First-principles data

crystal & space group & functional & remark & result \\
\hline
triclinic K2In2Si3GeO12 & P1 & DFT-PBEsol & doubtful: two programs disagree under PBEsol & hole effective mass mh* harmonically averaged over directions 3.330 m_0 \\
orthorhombic SnPb2SSeTe & Amm2 & DFT-r2SCAN & - & hole effective mass mh* harmonically averaged over directions 0.330 m_0 \\
tetragonal NaInCl4 & I-4 & WC & doubtful & hole effective mass mh* harmonically averaged over directions 2.634 m_0 \\
rhombohedral MgCd3SeS3 & R3m & DFT-PBEsol & - & hole effective mass mh* harmonically averaged over directions 0.366 m_0; highest zone-center phonon frequency of the computed cell 328.4 1/cm; mixing energy relative to MgCd3S4 and MgCd3Se4 in the P-43m structure 4.609 meV/atom; Voigt–Reuss–Hill shear modulus 16.87 GPa; Hill Young's modulus EH 46.10 GPa; polycrystalline Poisson's ratio ν (Hill average) 0.367 \\
orthorhombic CsTaO3 & Cmmm & DFT-r2SCAN & doubtful & hole effective mass mh* harmonically averaged over directions 1.958 m_0 \\
In2Sb2SeSTe4 & Cm & HSE06+D3(BJ) & doubtful & hole effective mass mh* harmonically averaged over directions 0.416 m_0 \\
tetragonal NaLiGa2Te4 & I-4 & mBEEF & - & hole effective mass mh* harmonically averaged over directions 0.462 m_0 \\
YLuV2O8 & I-4 & DFT-r2SCAN & - & hole effective mass mh* harmonically averaged over directions 2.174 m_0; Voigt–Reuss–Hill shear modulus 65.99 GPa; Hill Young's modulus EH 174.1 GPa; stiffness matrix element C11 269.0 GPa; stiffness matrix element C12 131.0 GPa \\
orthorhombic Sn2Mg2S3Se & Pmm2 & DFT-r2SCAN & - & hole effective mass mh* harmonically averaged over directions 0.508 m_0 \\
trigonal CdZn3S2Se2 & P3m1 & AM05+U & - & hole effective mass mh* harmonically averaged over directions 0.344 m_0 \\
CdZnGeO4 & Imma & DFT-PBEsol & doubtful: two programs disagree under PBEsol & hole effective mass mh* harmonically averaged over directions 1.470 m_0 \\
LiSr2AgO4 & P4/mmm & TASK & doubtful & hole effective mass mh* harmonically averaged over directions 1.682 m_0 \\